formula; symmetry; case; theory; volume [Å^3/atom]
Ni2Nb2Si3Ge; P4mm; -; WC; 14
Cd2Se3TeZn2; C2, no. 5; ε_biax = +0.5% in the (001) plane; r2SCAN; 27
K2SiAs2; Ibam; -; PET-MAD-S 1.6 (machine-learned potential); 30
AsB2Sb; Cm, no. 8; -; WC; 16
Al8IrNiPt4; P2/m, no. 10; -; optPBE-vdW; 15
Mo15Se19Sn2; R-3c, no. 167; -; r2SCAN; 22
Cu2FeAlO4; P-31m; -; MACE-MPA-0 (machine-learned potential); 11
BaCaNbO6Ta; F-43m, no. 216; +3% uniaxial strain parallel to [001]; r2SCAN; 14